Simulation summary

P-62m TaN (10-10)/C2/c Ba2ZnO3 (010) interface
functional: r2SCAN+rVV10 with HSE06 band edges
remark: this method failed a lab check: a barrier's change between two metals on one substrate
n-type Schottky barrier height: 1.02 eV
p-type Schottky barrier height: 3.45 eV

tetragonal BaTiO3, point defect Eu_Ba, at the chemical potential limit most favorable to the defect
functional: r2SCAN with HSE06 band edges
remark: By its imaginary polar vibration the perfect crystal would distort at 0 K, and these numbers are for the undistorted form
defect formation energy at the valence band maximum (q = +1): -1.93 eV
defect formation energy at the valence band maximum (q = 0): 0.19 eV
defect formation energy at the valence band maximum (q = -1): 3.47 eV

tetragonal Ga4Sb3As [I-42m], point defect Mn_Ga, at the chemical potential limit most favorable to the defect
functional: r2SCAN+rVV10 with HSE06 band edges
formation energy with the Fermi level at midgap: 0.62 eV

C15 MgCu2
functional: r2SCAN+D3
G_iso: 44.4 GPa
isotropic modulus of elasticity E: 117 GPa
isotropic Poisson ratio ν: 0.323
elastic modulus C11: 157 GPa
elastic modulus C12: 87.8 GPa
elastic modulus C13: 87.8 GPa
measured: shear modulus 36 GPa (Voigt average from measured stiffnesses), C11 123 GPa, C12 71.7 GPa

Eu4As2O [I4/mmm]
functional: r2SCAN+U
Curie–Weiss temperature: 87 K

SmCuS2 [P21/c]
functional: GW (G0W0@r2SCAN)
remark: 4f levels left out
calculated energy gap: 2.2 eV

orthorhombic FeSbO4 [Cmmm]
functional: r2SCAN + spin-orbit coupling
magnetic anisotropy energy density: 0.27 MJ/m³
magnetic anisotropy energy (MAE): 0.11 meV per magnetic atom

Mg6Pt5Au [Cmmm]
functional: DFT (r2SCAN)
V_zz at the Au nucleus: 19.8 ×10²¹ V/m²
η_Q(Au): 0.05
size of the Au NMR quadrupolar coupling C_Q: 262 MHz
highest-frequency Au NQR line: 131 MHz

orthorhombic NdOs2B2 [Fddd]
functional: DFT (r2SCAN)
V_zz at the Os nucleus: 34.1 ×10²¹ V/m²
η_Q(Os): 0.53
size of the Os NMR quadrupolar coupling C_Q: 708 MHz
highest-frequency Os NQR line: 370 MHz

orthorhombic BaCaO2 [Pnma], point defect Ca_i, at the chemical potential limit most favorable to the defect
functional: r2SCAN with HSE06 band edges
remark: further charges may be stable
defect formation energy at the valence band maximum (q = +2): -2.40 eV

monoclinic Sr6AlIr2O12 [C2/m]
functional: DFT (r2SCAN)
size of the Ir NMR quadrupolar coupling C_Q: 31.4 MHz
highest-frequency Ir NQR line: 17.6 MHz

Bi2Te2S on MoSe2
functional: HSE06 with a spin-orbit shift
calculated band gap E_g of the bottom layer: 1.795 eV
calculated band gap E_g of the top layer: 0.576 eV

orthorhombic La6PN4 [Cmcm]
functional: DFT (r2SCAN)
ΔE_f: -1.5 eV atom⁻¹

triclinic HfZr3O8 [P1], point defect Zr_Hf, at the chemical potential limit most favorable to the defect
functional: r2SCAN with HSE06 band edges
remark: further charges may be stable
formation energy with the Fermi level at midgap: -0.01 eV

monoclinic V(PO4)F [C2/c]
functional: r2SCAN+U
r.m.s. amplitude of vibration of vanadium parallel to the a axis at 298 K: 0.062 Å
rms displacement of V along the b axis at 298 K: 0.077 Å
root-mean-square displacement of vanadium along the c axis at 298 K: 0.063 Å
r.m.s. amplitude of vibration of phosphorus parallel to the a axis at 298 K: 0.064 Å
rms displacement of P along the b axis at 298 K: 0.067 Å
root-mean-square displacement of phosphorus along the c axis at 298 K: 0.064 Å

IrAu8 [I4/mmm]
functional: DFT (r2SCAN)
V_zz at the Ir nucleus: 2.79 ×10²¹ V/m²
η_Q(Ir): 0.00
size of the Ir NMR quadrupolar coupling C_Q: 55.0 MHz
highest-frequency Ir NQR line: 27.5 MHz